Simulation summary

1. Fm-3m LiI(100) on P63/mmc Al5C3N(0001): r2SCAN+rVV10 work of separation 0.30 J/m², shortest distance across 2.31 Å, interface dipole 0.31 eV
2. orthorhombic Fe₃Al₂Si₄(010) on tetragonal BaTiO₃(110): r2SCAN+rVV10 (remark: this method failed a lab check: work of separation) work of separation 2.10 J/m²
3. α-Ga(001) on rutile IrO₂(110): r2SCAN+rVV10 work of separation 2.58 J/m², shortest distance across 2.02 Å, contact potential -1.83 eV
4. hexagonal AgCoO₂(0001) on paraelectric BaAl₂O₄(0001): r2SCAN+rVV10 work of separation 1.44 J/m², shortest distance across 2.03 Å, interface dipole 1.64 eV
5. rhombohedral Ba₂NF(101̄4) on orthorhombic SrHfO₃(101): r2SCAN+rVV10 work of separation 2.62 J/m², shortest distance across 2.07 Å, interface dipole -1.49 eV
6. orthorhombic P(010) on wurtz-stannite AgCd₂GaS₄(100): r2SCAN+rVV10 work of separation 0.26 J/m², shortest distance across 3.00 Å, interface dipole -0.29 eV
7. cubic CoSi₂(111) on MAX-phase Zr₂InN(0001): r2SCAN+rVV10 work of separation 4.17 J/m², shortest distance across 2.56 Å, contact potential 0.62 eV
8. TiN(001) deposited on β-silicon nitride-structured Si₃N₄(101̄0): r2SCAN+rVV10 (remark: this method failed its lab check) work of separation 1.89 J/m², work of adhesion (at most twice the metal's surface energy) 1.89 J/m², contact angle 86 degrees
9. cubic TiRu(110) on rhombohedral KDyS₂(101̄4): r2SCAN+rVV10 (remark: this method failed a lab check: work of separation) work of separation 1.50 J/m²
10. Ir(001) deposited on baddeleyite-structured ZrO₂(111): r2SCAN+rVV10 (remark: this method failed a lab check: a work of adhesion's change between two substrates) work of separation 1.63 J/m², work of adhesion (at most twice the metal's surface energy) 1.63 J/m², contact angle 123 degrees
11. CuZn(110) deposited on Si-ended RuSi(111): r2SCAN+rVV10 work of separation 2.46 J/m², work of adhesion (at most twice the metal's surface energy) 2.46 J/m², contact angle 58 degrees, spacing 1.72 Å
12. Cmmm BiTi8O7(010) on P63mc BeO(10-10): r2SCAN+rVV10 (remark: this method failed a lab check: work of separation) work of separation 0.52 J/m²
13. cubic ZrRh₃(100) on tetragonal MoSi₂(001): r2SCAN+rVV10 work of separation 5.52 J/m², shortest distance across 2.22 Å, contact potential 0.17 eV
14. In(101) deposited on WSi₂(001): r2SCAN+rVV10 work of separation 1.78 J/m², work of adhesion (at most twice the metal's surface energy) 1.03 J/m², contact angle 0 degrees, spacing 2.31 Å
15. trigonal Ta₂C(0001) on rhombohedral InSe(0001): r2SCAN+rVV10 (remark: this method failed a lab check: work of separation) work of separation 1.91 J/m²
16. Ag(111) deposited on layered boron nitride-structured BN(0001): r2SCAN+rVV10 (remark: this method failed its lab check) work of separation 0.44 J/m², work of adhesion (at most twice the metal's surface energy) 0.44 J/m², contact angle 130 degrees; vs lab value: Ag on BN (cubic): work of adhesion 0.18 J/m² (polycrystal, liquid metal, high pressure high temperature contact, from solidified droplets, wetting angle)